Calculated properties

According to r2SCAN-D4//ωB97X-D3(BJ), the gas-phase abstraction Rh(EtCp)(cod) + H → Rh(cyclo[C(CH2CH2)CHCHCHCH])(cod) + H2 (cod: 1,5-cyclooctadiene) (remark: the same calculation in ωB97M-V missed its lab check on activation energies) has an activation enthalpy at 298 K relative to the separated reactants on the doublet surface of 7.5 kJ/mol.
At the optB88-vdW//rev-vdW-DF2 level, the reaction Ni(CH2CHCH2)(Cp)* → Ni(CH2CHCH2)* + (Cp)* on Si-terminated NiSi2(111) precovered with 5.2 CH3 per nm² (in-plane cell area 1.15 nm²) (remark: the same calculation in rev-vdW-DF2 missed its lab check on clean surfaces' barriers; DFT didn't follow the whole path; the clean surface's value is doubtful; it binds differently on the clean surface) shows an ETS(covered) − ETS(clean), both relative to the gas phase of 1.21 eV.
According to PBEsol, the band of the rock of NH2 bonded to Al (mixed with the Al-N stretch of NH2 bonded to Al; 4 modes per cell) at the reacting site after the step N-H* + N-Hf(NH2)3* → (N)2Hf(NH2)2* + NH3 (earlier: HfCl4 binds at N-H and loses Cl as HCl, then NH3 replaces the grafted group's Cl with NH2, releasing HCl (three times)) on AlN(10-10), with one NH2 on each top Al and one H on each top N (0.9 nm² cell) (remark: not checked against measurements; the product may have lower forms) has an IR intensity per cell with the field normal to the surface of 9.7 km/mol.
At the r2SCAN+rVV10 with PBEsol's Born charges and ε∞ level, the Ruddlesden-Popper phase Ba5Zr4O13 (stress-free, space group Ccce, the ideal Ruddlesden-Popper cell's axes a ≤ b, single domain at 0 K and fixed strain) (remark: its symmetry isn't settled) shows a static dielectric constant along a of 45.9, a static relative permittivity along the b axis of 45.9 and a static permittivity parallel to the c axis of 30.4.
According to transition-state theory on RPBE with r2SCAN+rVV10's prefactor, a lone Nb adatom at a step of Ag(100) whose edge runs along a close-packed row (remark: the same calculation in r2SCAN+rVV10 missed its lab check on barriers; the adatom is metastable, as it's lower once it enters or rearranges the surface; the prefactor is assumed, and may be tenfold off) has a single-path rate of adatom descent at the step via atomic exchange at 25 °C of 3.9e+08 s⁻¹, a single-path rate of adatom descent at the step via atomic exchange at 100 °C of 2.3e+09 s⁻¹, a single-path rate of adatom descent at the step via atomic exchange at 250 °C of 1.8e+10 s⁻¹ and a single-path rate of adatom descent at the step via atomic exchange at 400 °C of 5.6e+10 s⁻¹.
At the PBE0-D3(BJ)//ωB97X-D3(BJ) level, the reactant complex of the gas-phase protolysis Co(acac)2 + CH3OH → Co(CH3O)(acac) + Hacac (quartet; Hacac: acetylacetone (enol), acac: acetylacetonate) (remark: not checked against measurements) shows a 298 K enthalpy referenced to the isolated reactants of -26.3 kJ/mol.
At the rev-vdW-DF2 level, the reaction MoO2Br2* → MoOBr2* + O* on Si-terminated tetragonal MoSi2(112) precovered with 19.4 Mo per nm² (1.24 nm² cell) (remark: the barrier may be far too high, as the path may not begin at the reactant's lowest pose) shows a Mo–O distance in the transition state, breaking bond of 2.71 Å, a magnitude of the imaginary vibrational wavenumber at the saddle point, slab kept rigid of 145 1/cm, a net Bader charge of the adsorbate at the transition state of -2.17 e and a zero-point vibrational energy correction to the forward reaction barrier of -0.03 eV.
According to r2SCAN, monoclinic (P21/c) HfO2 where Al occupies 6.25% of the cation sites and H occupies 3.12% of the anion sites (0 GPa, Hf30Al2O62H2 quasirandom supercell, single configuration) (remark: not checked against measurements) has an energy difference from the polar Pca2_1 phase, E − E(Pca2_1) of -49.0 meV per formula unit.